{"formula": "α-sodium hydroxide", "sg": "No. 63", "xc": "PBEsol+D3(BJ)", "CBM effective mass [m_0]": 0.47}
{"formula": "HfPdSe4", "sg": "No. 10", "case": "(100)-plane biaxial strain: +3%", "xc": "rev-vdW-DF2", "remark": "doubtful", "DOS within ~0.2 eV of EF [states/eV per atom]": 0.266}
{"formula": "PdPt3Si4", "sg": "No. 6", "case": "under uniaxial strain of -2% in the [100] direction", "xc": "SevenNet-0 (machine-learned potential)", "volume per atom [Å3/atom]": 15.3}
{"formula": "Si4Ge3C", "sg": "P-43m", "case": "+2% uniaxial strain along [111]", "xc": "GGA-PBE", "DOS within ~0.2 eV of EF [states/eV per atom]": 0.062, "strain energy [meV/atom]": 4.057, "σ (uniaxial, tension positive) [GPa]": 3.542}
{"formula": "InAlPSb", "sg": "R3m", "case": "+3% biaxial strain in the (0001) plane", "xc": "SevenNet-0 (machine-learned potential)", "strain energy [meV/atom]": 10.29, "mean in-plane normal stress in the tension-positive convention [GPa]": 1.998}
{"formula": "Co3In2Te2", "sg": "R-3m", "xc": "GGA-PBEsol", "mass density [g/cm³]": 8.630, "nearest-neighbor distance averaged over all atoms [Å]": 2.538, "lattice constant a [Å]": 5.391, "unit-cell parameter c [Å]": 15.18, "avg. NN distance at the Te site (3 neighbors) [Å]": 2.421}
{"formula": "wurtzite beryllium telluride", "case": "(0001)-plane biaxial strain: -3.6%", "xc": "LDA", "volume per atom [Å3/atom]": 20.2}
{"formula": "InF3", "sg": "Pm-3m", "case": "-3% biaxial strain in the (110) plane, other dimensions held", "xc": "GGA-PBE", "remark": "doubtful", "harmonic mean of the directional hole effective masses [m_0]": 2.529, "strain energy [meV/atom]": 23.65}